DFT results

Compound  Space group  Method  Result
MnPd6Ga2 intermetallic  C2/m  r²SCAN  ρλ figure of merit along the worst transport axis 15.7 ×10⁻¹⁶ Ω m²
ScNi4Al3 intermetallic  R-3m  r²SCAN  ρλ figure of merit along the worst transport axis 11.8 ×10⁻¹⁶ Ω m²
La5Pd2Bi intermetallic  I4/mcm  r²SCAN  ρλ figure of merit along the worst transport axis 38.1 ×10⁻¹⁶ Ω m²; charge-current spin polarization Pj -3 %
Sr2Pd12Cu5 intermetallic  R-3m  r²SCAN  ρλ figure of merit along the worst transport axis 22.4 ×10⁻¹⁶ Ω m²
LaNiPdP2  P4/nmm  r²SCAN  ρλ figure of merit along the worst transport axis 43.2 ×10⁻¹⁶ Ω m²
Y3Au2In4 intermetallic  C2/m  r²SCAN  ρλ figure of merit along the worst transport axis 36.4 ×10⁻¹⁶ Ω m²
IrAgZn6  Pmm2  r²SCAN  ρλ figure of merit along the worst transport axis 22.1 ×10⁻¹⁶ Ω m²
Co2Rh3 intermetallic  C2/m  r²SCAN  ρλ figure of merit along the worst transport axis 8.72 ×10⁻¹⁶ Ω m²; charge-current spin polarization Pj -7 %
La2YInO  P4/mmm  r2SCAN+rVV10  ρλ figure of merit along the worst transport axis 16.7 ×10⁻¹⁶ Ω m²
LaY2In2 intermetallic  P4/mbm  r²SCAN  ρλ figure of merit along the worst transport axis 33.1 ×10⁻¹⁶ Ω m²
iron chromium nitride (FeCrN2)  I-42d  r²SCAN  ρλ figure of merit along the worst transport axis 31.6 ×10⁻¹⁶ Ω m²; charge-current spin polarization Pj -100 %
LaRu2Sb2  I4/mmm  r²SCAN  ρλ figure of merit along the worst transport axis 32.4 ×10⁻¹⁶ Ω m²
Sc2Mn3Co  Cmcm  r²SCAN  ρλ figure of merit along the worst transport axis 26.3 ×10⁻¹⁶ Ω m²; charge-current spin polarization Pj 12 %
Fe3Ni intermetallic  P4/mmm  r²SCAN  ρλ figure of merit along the worst transport axis 12.8 ×10⁻¹⁶ Ω m²; charge-current spin polarization Pj 58 %
Zr3Pd2Zn intermetallic  P4mm  r²SCAN  ρλ figure of merit along the worst transport axis 33.0 ×10⁻¹⁶ Ω m²; charge-current spin polarization Pj -15 %
AuGaSn  P-1  r²SCAN  ρλ figure of merit along the worst transport axis 20.6 ×10⁻¹⁶ Ω m²